In incorporated on the Sn sublattice (InSn) (site 1 of 4) in monoclinic Sn4GeS4Se (space group #8) (1 out of 12) was studied in LDA (remark: doubtful), where its net spin moment of the cell equals 0.120 μB and its largest spin moment on one atom equals 0.022 μB. Within PBEsol, Cl incorporated on the F sublattice (ClF) in cubic MnCaCs2F6 (space group #225) (1 out of 18) is found to have a net spin moment of the cell of 15 μB and a largest spin moment on one atom of 4.379 μB. Ti substituting for Mg in MgAl2O4 (space group Cmcm) (1 in 6) was studied in PBEsol, where its net spin moment of the cell equals 1.996 μB and its largest spin moment on one atom equals 1.363 μB. Within optB86b-vdW, H substituting for O in wurtzite BeO (space group P63mc) (1 in 36) is found to have a net spin moment of the cell of 1 μB and a largest spin moment on one atom of 0.129 μB. Within PBEsol+SOC, Ru substituting for Pt in PtN2 (space group Pa-3) (1 in 8) (remark: doubtful: the moment doesn't fit the electron count, so bands are partly filled on this k-mesh) is found to have a net spin moment of the cell of 0.920 μB, a largest spin moment on one atom of 0.521 μB and a largest orbital moment on one atom, in size of 0.054 μB. Within r2SCAN, Hg incorporated on the Na sublattice (HgNa) in monoclinic Li3NaCs2As2 (space group #6) (1 out of 4) is found to have a net spin moment of the cell of 1 μB and a largest spin moment on one atom of 0.128 μB. Within PBEsol, Sb incorporated on the Mo sublattice (SbMo) (8-fold site) in a sheet of MoSTe (1 out of 12) (remark: doubtful: the moment doesn't fit the electron count, so bands are partly filled on this k-mesh) is found to have a net spin moment of the cell of 0.502 μB and a largest spin moment on one atom of 0.057 μB. Ir incorporated on the Ta sublattice (IrTa) in rhombohedral TaLaBa2O6 (space group #148) (1 out of 4) was studied in HLE17, where its net spin moment of the cell equals 2 μB and its largest spin moment on one atom equals 1.188 μB. Within PBEsol, Mn incorporated on the Ir sublattice (MnIr) in rhombohedral AlIrF6 (space group #148) (1 out of 4) is found to have a net spin moment of the cell of 4 μB and a largest spin moment on one atom of 3.727 μB. Within r2SCAN, the neutral Cu interstitial (Cu_i) in rhombohedral Ag2NaSbBr6 (space group #146) (30-site supercell) is found to have a net spin moment of the cell of 1 μB and a largest spin moment on one atom of 0.426 μB. Within PBEsol+U, S substituting for O (2-fold site) in MgVO3 (space group Cmcm) (1 in 24) is found to have a net spin moment of the cell of 8.001 μB and a largest spin moment on one atom of 1.100 μB. Within PBEsol, Te incorporated on the P sublattice (TeP) in monoclinic InK3P2 (space group #15) (1 out of 8) (remark: doubtful: the moment doesn't fit the electron count, so bands are partly filled on this k-mesh) is found to have a net spin moment of the cell of 0.554 μB and a largest spin moment on one atom of 0.035 μB. Within PBEsol, Mn incorporated on the Ir sublattice (MnIr) in tetragonal In5IrCe (space group #123) (1 out of 4) (remark: doubtful) is found to have a net spin moment of the cell of 5.457 μB. Mn incorporated on the Zn sublattice (MnZn) in sphalerite zinc telluride (1 out of 16) was studied in LDA, where its net spin moment of the cell equals 5 μB and its largest spin moment on one atom equals 4.634 μB. Within PBEsol+D3(BJ), a neutral Al-on-As antisite (AlAs) (site 4 of 4) in triclinic Al2Ga3PAs4 (space group #1) (30-site supercell) (remark: doubtful) is found to have a net spin moment of the cell of 0.000 μB. Within LDA, a neutral Cl vacancy (VCl) in monoclinic ZrCl2I2 (space group #13) (30-site supercell) is found to have a net spin moment of the cell of 1 μB and a largest spin moment on one atom of 0.545 μB. Al incorporated on the Ni sublattice (AlNi) in rhombohedral Ni3ZrS3 (space group #148) (1 out of 12) was studied in HSEsol, where its net spin moment of the cell equals 4.549 μB and its largest spin moment on one atom equals 0.805 μB. Co incorporated on the Zn sublattice (CoZn) in sphalerite (zinc sulfide) (12.5% Co-doped) was studied in vdW-DF-C09, where its net spin moment of the cell equals 3 μB and its largest spin moment on one atom equals 2.321 μB. Within r2SCAN, Mn incorporated on the Ru sublattice (MnRu) in C54 Al2Ru (12.5% Mn-doped) is found to have a net spin moment of the cell of 0.926 μB and a largest spin moment on one atom of 2.092 μB. Co incorporated on the Ge sublattice (CoGe) in perovskite zinc metagermanate (space group #62) (1 out of 8) was studied in r2SCAN+rVV10 (remark: doubtful: the run may have ended in a false, metastable or unconverged electronic or spin state), where its net spin moment of the cell equals 5 μB and its largest spin moment on one atom equals 3.203 μB. Co incorporated on the Mn sublattice (CoMn) in tetragonal MnCs2F5 (space group #123) (1 out of 4) was studied in r2SCAN (remark: not the ground state; doubtful: the moment doesn't fit the electron count, so bands are partly filled on this k-mesh), where its net spin moment of the cell equals 14.76 μB and its largest spin moment on one atom equals 3.329 μB. Fe incorporated on the Ge sublattice (FeGe) in alpha-germanium telluride (space group #160) (12.5% Fe-doped) was studied in MS-B86bl, where its net spin moment of the cell equals 3.906 μB and its largest spin moment on one atom equals 3.186 μB. Within r2SCAN, O incorporated on the F sublattice (OF) in trigonal sodium hexafluorotitanate (Na2TiF6) (space group #162) (1 out of 18) is found to have a net spin moment of the cell of 1 μB and a largest spin moment on one atom of 0.843 μB. A neutral F vacancy in K4H3F (space group I4/mmm) (32-atom cell) was studied in mBJ, where its net spin moment of the cell equals 1 μB and its largest spin moment on one atom equals 0.007 μB.